DFT results

compound  space group  case  theory  remark  result
trigonal V2PdAuS4  P-3m1  manganese dopant on a vanadium site, substitution level 1/8  LDA  doubtful: it includes the strain energy of another functional's geometry  substitution energy 1.31 eV
orthorhombic V5Tl  Cmmm  -  HSE06  -  calculated bandgap energy 0.00 eV